First-principles data

RbInTe<sub>2</sub> (space group I4/mcm, no. 140), temperature: 900, carriers: electrons, doping: 19
functional: r2SCAN
electron drift mobility along the second-best axis at T = 900 K from AMSET: 16 cm2/V·s
relative contribution of polar optical phonons to electron scattering in the pure crystal at 900 K: 98 %
electron POP scattering rate at 900 K (undoped crystal): 232.5 per ps
electron mobility at n = 10¹⁹ cm⁻³ and 900 K (AMSET): 17 cm2/V·s
electrical conductivity at an electron concentration of 10¹⁹ cm⁻³ and 900 K (AMSET): 27 S/cm
maximum n-type power factor along the best axis at 900 K (AMSET): 13.9 μW/(cm K²)

Tl<sub>2</sub>CdSnTe<sub>4</sub> (space group I-42m, no. 121), temperature: 900, carriers: electrons, doping: 19
functional: r2SCAN
electron drift mobility along the second-best axis at T = 900 K from AMSET: 15 cm2/V·s
relative contribution of polar optical phonons to electron scattering in the pure crystal at 900 K: 97 %
electron POP scattering rate at 900 K (undoped crystal): 267.8 per ps
electron mobility at n = 10¹⁹ cm⁻³ and 900 K (AMSET): 16 cm2/V·s
electrical conductivity at an electron concentration of 10¹⁹ cm⁻³ and 900 K (AMSET): 26 S/cm
maximum n-type power factor along the best axis at 900 K (AMSET): 12.2 μW/(cm K²)

Sr2Sn (space group Pnma), temperature: 900, carriers: electrons, doping: 19
functional: r2SCAN
electron drift mobility along the second-best axis at T = 900 K from AMSET: 15 cm2/V·s
relative contribution of polar optical phonons to electron scattering in the pure crystal at 900 K: 95 %
electron POP scattering rate at 900 K (undoped crystal): 153.9 per ps
electron mobility at n = 10¹⁹ cm⁻³ and 900 K (AMSET): 24 cm2/V·s
electrical conductivity at an electron concentration of 10¹⁹ cm⁻³ and 900 K (AMSET): 44 S/cm
maximum n-type power factor along the best axis at 900 K (AMSET): 17.1 μW/(cm K²)